Computed values

When an O vacancy holding one H (charge 0; as H on metal; the missing O was bonded to 2 Ga and 1 Zn; nearest metals Ga at 1.8 Å, Zn at 2.0 Å, Ga at 2.2 Å, Ga at 2.6 Å and Ga at 2.8 Å) in a-Ga-Zn-O (cation ratio Ga:Zn = 5:1) is calculated with HSE (remark: not checked against measurements; a learned potential made the glass; it may ionize in a larger cell), the ΔE vs. the mean of the q+1 and q−1 charge states (state q never stable if ΔE > 0) is 0.82 eV.
When an O vacancy (charge +1; the missing O was bonded to 3 Ga; nearest metals Ga at 1.2 Å, Ga at 1.8 Å, Ga at 3.3 Å, Ga at 3.6 Å and Ga at 3.6 Å) in a-In-Ga-O (cation ratio In:Ga = 1:5) is calculated with HSE (remark: not checked against measurements; a learned potential made the glass), the ΔE vs. the mean of the q+1 and q−1 charge states (state q never stable if ΔE > 0) is 1.03 eV.
When interstitial H (charge 0; as H on metal; nearest metals Zn at 1.7 Å, Zn at 2.0 Å, Ga at 2.7 Å, Zn at 2.9 Å and In at 3.2 Å) in non-crystalline InGaZnO₄ is calculated with HSE (remark: not checked against measurements; a learned potential made the glass), the energy relative to the mean of the two neighbouring charge states, positive if this form is never stable, counting only the hydride at -1 is 2.07 eV.